DFT results

When a Ga vacancy near the interface of SiO₂ on the polar faces of GaN (5.9 Å into the GaN from interface 1 (Ga-face (0001) GaN against SiO₂), site bonded to 4 N) is calculated with r2SCAN (remark: one site in one model; the defect moves or rebonds away from this site; not converged with the cell's size; an unsure charge correction; the same calculation in HSE06 missed its lab check), the (+3/+2) charge transition level above the VBM of GaN is 0.27 eV.